Computed values

Within bond-order (force field), Cd3SeTe2 [No. 186] is found to have a total energy minus that of the P3m1 configuration in which 33% of pairs are unlike of 0.000 meV/atom.

Ba3AlAs3 [No. 64] (+4.5% biaxial strain in the (001) plane) was studied in PBE, where its m_h* (harmonic average over directions) equals 0.612 m0.

BaZnPF [No. 129] was studied in PBE, where its ΔE_f equals -1.91 eV atom⁻¹.

Within PBEsol, VPtNi [No. 15] (+2.4% biaxial strain in the (001) plane) is found to have a mean atomic volume of 13.1 Å³ per atom.